Computed values

Calculations on ordered Hf0.25Ti0.75FeSb (P-43m) (partner: Cu(111), face: (1 1 1)) with r2SCAN meta-GGA yield a work of adhesion at the interface with Cu(111) calculated with the r2SCAN functional of 2.92 J/m2. With r2SCAN meta-GGA, we obtain for Nb2P3STa2 (P-6m2) (partner: Cu(111)) a work of adhesion at the interface with Cu(111) calculated with the r2SCAN functional of 1.24 J/m2, an adhesion-to-cohesion ratio for contact with copper (111) at the r²SCAN level of 0.39 and a r²SCAN-calculated excess energy per unit area of the interface with Cu(111) of 1.92 J/m2. With r2SCAN meta-GGA, we obtain for C2Nb4P3SnTa2 (P-6m2) (partner: Cu(111)) a work of adhesion at the interface with Cu(111) calculated with the r2SCAN functional of 3.78 J/m2 and an adhesion-to-cohesion ratio for contact with copper (111) at the r²SCAN level of 1.20. With r2SCAN meta-GGA, we obtain for B12Os2ReTi8V (Pmmm) (partner: Cu(111)) a work of adhesion at the interface with Cu(111) calculated with the r2SCAN functional of 3.00 J/m2, an adhesion-to-cohesion ratio for contact with copper (111) at the r²SCAN level of 0.96 and a r²SCAN-calculated excess energy per unit area of the interface with Cu(111) of 1.87 J/m2. With r2SCAN meta-GGA, we obtain for hexagonal Si3Ti5 (partner: Cu(111)) a work of adhesion at the interface with Cu(111) calculated with the r2SCAN functional of 2.60 J/m2 and an adhesion-to-cohesion ratio for contact with copper (111) at the r²SCAN level of 0.83.